- Pm-3m CoAl (110) on a P213 PtAl (110) substrate: r²SCAN+rVV10 work of separation 3.60 J/m², shortest distance across 2.39 Å, contact potential 0.0938 eV